With PET-OMAD-S (machine-learned potential), we obtain for GaAlNAs in P3m1 a heat of formation of -0.34 eV/atom.

Calculations on Sn2BiTaO6 in Pmm2 with r²SCAN+rVV10 yield a heat of formation of -1.82 eV/atom.

With WC, we obtain for Mo3RuNi2Si3 in No. 156 (remark: doubtful: it includes the strain energy of another functional's geometry) a heat of formation of -0.05 eV/atom.

Calculations on BaAgBi in No. 194 with WC yield a heat of formation of -0.71 eV/atom.

Calculations on PbAl2SnO6 in No. 225 with PBE (remark: doubtful: it includes the strain energy of another functional's geometry) yield a heat of formation of -1.77 eV/atom.

With PET-OMat-S (machine-learned potential), we obtain for PbSiCSn in No. 160 (remark: doubtful: it includes the strain energy of another functional's geometry) a heat of formation of 0.48 eV/atom.

With PET-MAD-S 1.6 (machine-learned potential), we obtain for ordered Sc0.25In0.25Al0.5N in No. 6 a heat of formation of -1.22 eV/atom.

Calculations on Sc2Ru3Cu3C2 in No. 115 with PET-MAD-S 1.6 (machine-learned potential) yield a heat of formation of -0.09 eV/atom.

With PBEsol, we obtain for CaH12O6I2 in P321 a heat of formation of -1.23 eV/atom.

Calculations on AlVGe2 in No. 160 with PET-MAD-S 1.6 (machine-learned potential) yield a heat of formation of 0.45 eV/atom.

With LDA, we obtain for ordered Zn0.5Cd0.5In2O4 in No. 216 (remark: doubtful: it includes the strain energy of another functional's geometry) a heat of formation of -1.80 eV/atom.

Calculations on TiTaRu2 in No. 123 with PBEsol yield a heat of formation of -0.52 eV/atom.

Calculations on Ga7PAs6 in R3 with PBEsol yield a heat of formation of -0.33 eV/atom.

With PBEsol, we obtain for In3Al3AsSb5 in No. 6 a heat of formation of -0.11 eV/atom.

With PBEsol, we obtain for ordered Ge0.5Si0.5O2 in No. 65 a heat of formation of -2.22 eV/atom.

Calculations on ordered In0.5Al0.5SbN2 in No. 156 with optB88-vdW yield a heat of formation of 0.09 eV/atom.

With PBEsol, we obtain for KSn2 in Fd-3m (remark: doubtful) a heat of formation of -0.23 eV/atom.

Calculations on spinel ZnGa2O4 with PBEsol (remark: doubtful: it includes the strain energy of another functional's geometry) yield a heat of formation of -1.86 eV/atom.

As measured, PdTe (P63/mmc) has a formation enthalpy of -37.7 kJ/mol (kotulskite, 298.15 K). With PBEsol, we obtain for kotulskite (PdTe) a heat of formation of -0.38 eV/atom.

Calculations on ordered Mg0.5Zn0.5Te in No. 160 with LDA yield a heat of formation of -0.59 eV/atom.

Calculations on Sn3CdO4 in No. 12 with SevenNet-0 (machine-learned potential) (remark: doubtful: it includes the strain energy of another functional's geometry) yield a heat of formation of -1.12 eV/atom.

Calculations on AlB5N6 in Amm2 with PBE+D3(BJ) yield a heat of formation of -0.99 eV/atom.

Calculations on RuCoIrSi6 in No. 107 with PBE yield a heat of formation of -0.40 eV/atom.

In the lab, HfO2 (phase not stated) shows a formation enthalpy of -271.5 kcal/mol (298 K). Calculations on HfO2 in No. 29 with PBE (remark: doubtful: it includes the strain energy of another functional's geometry) yield a heat of formation of -3.60 eV/atom.

Calculations on Cd6Se3TeS2 in No. 3 with r²SCAN yield a heat of formation of -0.64 eV/atom.

With PBE, we obtain for TiMoN2 in No. 187 (remark: doubtful: it includes the strain energy of another functional's geometry) a heat of formation of -1.13 eV/atom.

With PBE, we obtain for NbMo3C2N2 in No. 156 a heat of formation of -0.38 eV/atom.

Calculations on Pb6OTe5 in No. 12 with revPBE (remark: doubtful: it includes the strain energy of another functional's geometry) yield a heat of formation of -0.42 eV/atom.

With MACE-MPA-0+D3(BJ) (machine-learned potential), we obtain for Cu3NbSe2S2 in No. 35 a heat of formation of -0.52 eV/atom.

With RPBE, we obtain for WVO4 in No. 10 (remark: doubtful: it includes the strain energy of another functional's geometry) a heat of formation of -2.05 eV/atom.

With r²SCAN+D3(BJ), we obtain for ordered SbAsSe1.5Te1.5 in No. 6 (remark: doubtful: it includes the strain energy of another functional's geometry) a heat of formation of -0.08 eV/atom.

Calculations on HfWZr2Si4 in No. 6 with LDA yield a heat of formation of -0.72 eV/atom.